DFT results

Calculations on Zn3In2Te6 (space group No. 146) (temperature: 300 K) with r2SCAN+rVV10 yield a frequency at 50% cumulative lattice thermal conductivity of 25 cm-1 and a frequency at 90% cumulative lattice thermal conductivity of 52 cm-1. With r2SCAN+rVV10, we obtain for VO(AsO4) (space group No. 14) (temperature: 600 K) a frequency at 50% cumulative lattice thermal conductivity of 70 cm-1 and a frequency at 90% cumulative lattice thermal conductivity of 303 cm-1. Calculations on ZnFeP2O7 (space group No. 2) (temperature: 600 K) with r2SCAN+U yield a frequency at 50% cumulative lattice thermal conductivity of 81 cm-1 and a frequency at 90% cumulative lattice thermal conductivity of 416 cm-1. Calculations on α-Ce2S3 (space group Pnma) (at 600 K) with DFT (r2SCAN) yield a frequency at 50% cumulative lattice thermal conductivity of 51 cm-1 and a frequency at 90% cumulative lattice thermal conductivity of 127 cm-1. With DFT (r2SCAN), we obtain for BaPt2S3 (space group No. 92) (temperature: 600 K) a frequency at 50% cumulative lattice thermal conductivity of 40 cm-1 and a frequency at 90% cumulative lattice thermal conductivity of 370 cm-1. Calculations on Y6MnSi2S14 (space group No. 143) (temperature: 600 K) with DFT (r2SCAN) yield a frequency at 50% cumulative lattice thermal conductivity of 44 cm-1 and a frequency at 90% cumulative lattice thermal conductivity of 97 cm-1. With DFT (r2SCAN), we obtain for NaNdS2 (space group No. 166) (temperature: 600 K) a frequency at 50% cumulative lattice thermal conductivity of 65 cm-1 and a frequency at 90% cumulative lattice thermal conductivity of 115 cm-1. With r2SCAN+rVV10, we obtain for 2H-MoTe2 (space group P63/mmc) (at 300 K) a frequency at 50% cumulative lattice thermal conductivity of 54 cm-1 and a frequency at 90% cumulative lattice thermal conductivity of 91 cm-1. Calculations on CaY2S4 (space group Pnma) (at 300 K) with DFT (r2SCAN) yield a frequency at 50% cumulative lattice thermal conductivity of 55 cm-1 and a frequency at 90% cumulative lattice thermal conductivity of 141 cm-1. Calculations on MoPt (space group No. 51) (temperature: 300 K) with DFT (r2SCAN) yield a frequency at 50% cumulative lattice thermal conductivity of 113 cm-1 and a frequency at 90% cumulative lattice thermal conductivity of 181 cm-1. Calculations on Ba2AlTaO6 (space group No. 225) (temperature: 600 K) with DFT (r2SCAN) yield a frequency at 50% cumulative lattice thermal conductivity of 75 cm-1 and a frequency at 90% cumulative lattice thermal conductivity of 316 cm-1. Calculations on beta-Al2TiO5 (space group Cmcm) (at 600 K) with DFT (r2SCAN) yield a frequency at 50% cumulative lattice thermal conductivity of 91 cm-1 and a frequency at 90% cumulative lattice thermal conductivity of 419 cm-1. With r2SCAN+U, we obtain for FeOF (space group Pmn21) (at 300 K) a frequency at 50% cumulative lattice thermal conductivity of 107 cm-1 and a frequency at 90% cumulative lattice thermal conductivity of 274 cm-1. Calculations on Mg2NiO4 (space group No. 74) (temperature: 600 K) with r2SCAN+U yield a frequency at 50% cumulative lattice thermal conductivity of 105 cm-1 and a frequency at 90% cumulative lattice thermal conductivity of 283 cm-1. Calculations on Cu2GaAlSe4 (space group No. 82) (temperature: 300 K) with DFT (r2SCAN) yield a frequency at 50% cumulative lattice thermal conductivity of 29 cm-1 and a frequency at 90% cumulative lattice thermal conductivity of 62 cm-1. With r2SCAN+U, we obtain for Zn2CoO4 (space group No. 91) (temperature: 600 K) a frequency at 50% cumulative lattice thermal conductivity of 56 cm-1 and a frequency at 90% cumulative lattice thermal conductivity of 100 cm-1. With r2SCAN+rVV10, we obtain for Ag6TaVS8 (space group No. 115) (temperature: 300 K) a frequency at 50% cumulative lattice thermal conductivity of 21 cm-1 and a frequency at 90% cumulative lattice thermal conductivity of 43 cm-1. Calculations on SrP2O6 (space group No. 14) (temperature: 300 K) with DFT (r2SCAN) yield a frequency at 50% cumulative lattice thermal conductivity of 60 cm-1 and a frequency at 90% cumulative lattice thermal conductivity of 521 cm-1. Calculations on half-Heusler YPtSb (temperature: 600 K) with DFT (r2SCAN) yield a frequency at 50% cumulative lattice thermal conductivity of 43 cm-1 and a frequency at 90% cumulative lattice thermal conductivity of 126 cm-1. Calculations on Sr2MnTaO6 (space group No. 14) (temperature: 600 K) with r2SCAN+U yield a frequency at 50% cumulative lattice thermal conductivity of 70 cm-1 and a frequency at 90% cumulative lattice thermal conductivity of 360 cm-1. Calculations on SrCaSe2 (space group No. 166) (temperature: 300 K) with r2SCAN+rVV10 yield a frequency at 50% cumulative lattice thermal conductivity of 77 cm-1 and a frequency at 90% cumulative lattice thermal conductivity of 131 cm-1. With r2SCAN+rVV10, we obtain for ZnAlSbTe (space group No. 160) (temperature: 600 K) a frequency at 50% cumulative lattice thermal conductivity of 41 cm-1 and a frequency at 90% cumulative lattice thermal conductivity of 84 cm-1. With r2SCAN+rVV10, we obtain for CaMg5Bi4 (space group No. 164) (temperature: 300 K) a frequency at 50% cumulative lattice thermal conductivity of 36 cm-1 and a frequency at 90% cumulative lattice thermal conductivity of 78 cm-1. Calculations on SrTiN2 (space group P4/nmm) (at 600 K) with DFT (r2SCAN) yield a frequency at 50% cumulative lattice thermal conductivity of 90 cm-1 and a frequency at 90% cumulative lattice thermal conductivity of 496 cm-1.